Calculated properties

PdNi2 (C2/c) was studied in vdW-DF, where its total magnetic moment per atom equals 0.56 Bohr magnetons per atom.

Within PBE, a (100)-oriented film of Fe2Co4Ni (around 10 Å in thickness, indices relative to the ordered structure's axes, outermost Co exchanged for Pt) is found to have a total magnetic moment per atom of 1.63 Bohr magnetons per atom.

The (111) face of alpha-Fe (4.8 Å slab) was studied in PBEsol, where its total magnetic moment per atom equals 2.59 Bohr magnetons per atom.

Within PBE, the (110) surface of Ti2CrN3 (I4/mmm) (8.4 Å film) is found to have a total magnetic moment per atom of 0.44 Bohr magnetons per atom.

Within WC, the (11-20) face of NaFeO2 (R-3m) (5.7 Å slab) is found to have a total magnetic moment per atom of 0.62 Bohr magnetons per atom.

The (110) face of MgTiCu2 (P4/mmm) (4.4 Å slab) was studied in PBE (remark: doubtful), where its total magnetic moment per atom equals 0.00 Bohr magnetons per atom.

Within LDA, the (0001) face of Fe3Ni2 (R-3m) (12.3 Å slab) is found to have a total magnetic moment per atom of 1.92 Bohr magnetons per atom.

Within r²SCAN, TaNbTiVSe8 (P-1) is found to have a total magnetic moment per atom of 0.22 Bohr magnetons per atom.

HfCoSi (F-43m) was studied in r2SCAN+rVV10, where its total magnetic moment per atom equals 0.33 Bohr magnetons per atom.

Within PBE, the (11-20) surface of CoAg (P-6m2) (6.8 Å film) is found to have a total magnetic moment per atom of 0.84 Bohr magnetons per atom.

The (0001) face of Mn3Sn (P6_3/mmc) (8.6 Å slab) was studied in PBE, where its total magnetic moment per atom equals 1.71 Bohr magnetons per atom.

The (100) surface of TiCrO4 (Cmmm) (6.4 Å film) was studied in optB88-vdW, where its total magnetic moment per atom equals 0.33 Bohr magnetons per atom.

A (001)-oriented film of PtCu2Al2 (t_film ≈ 13 Å, surface ∥ parent {110}_tet, Co replacing the outermost Cu) was studied in PBE, where its total magnetic moment per atom equals 0.12 Bohr magnetons per atom.

FeNbTe3 (P2_1/m) was studied in LDA, where its total magnetic moment per atom equals 0.34 Bohr magnetons per atom.

Within PBEsol, a (100) film of Ni2MnGa (about 8 Å thick ({110} on the underlying tetragonal axes), with Sc for the outermost Mn) is found to have a total magnetic moment per atom of 0.46 Bohr magnetons per atom.

Within SCAN, Al6VGaO12 (R3) is found to have a total magnetic moment per atom of 0.10 Bohr magnetons per atom.

The (001) face of Fe2Co2Ni (C2/m) (16.4 Å slab) was studied in vdW-DF-C09, where its total magnetic moment per atom equals 1.87 Bohr magnetons per atom.

Within LDA, the (110) face of FeCu3 (P4/mmm) (7.2 Å slab) is found to have a total magnetic moment per atom of 0.68 Bohr magnetons per atom.

Within r²SCAN, MoCo2 (Fd-3m) is found to have a total magnetic moment per atom of 1.33 Bohr magnetons per atom.

Within LDA+U, a 2D slab of NiClI (R3m) (1-layer slab) is found to have a total magnetic moment per atom of 0.67 Bohr magnetons per atom.

Within PBE, the (10-10) face of PtCrSb2 (P-3m1) (10.7 Å slab) is found to have a total magnetic moment per atom of 0.82 Bohr magnetons per atom.

Within HSE06, the (110) face of CrTaO4 (I4_1md) (9.3 Å slab) is found to have a total magnetic moment per atom of 0.50 Bohr magnetons per atom.

Within WC, the (110) face of Heusler MnNi2Sb (4.2 Å slab) is found to have a total magnetic moment per atom of 1.20 Bohr magnetons per atom.

Within PBEsol, the (010) face of La2FeO2S2 (C2/m) (3.9 Å slab) is found to have a total magnetic moment per atom of 0.57 Bohr magnetons per atom.